First-principles data

* OH-terminated amorphous SiO2 (4.1 OH nm⁻²), C atom (bonded to 2 H, C and Al; one of 3 alike) of intact adsorbed AlEt3, surface coverage 0.69 nm⁻²: r2SCAN+rVV10 (remark: one small patch, and a learned potential made the glass; the surface is metastable, as it has a lower form; at best metastable, as a reacted form is lower) d_C-H 1.10 angstrom, d(C–C) 1.54 angstrom, d_C-Al 1.98 angstrom, perpendicular height above the outermost heavy atom of the adsorbate-free substrate 0.5 angstrom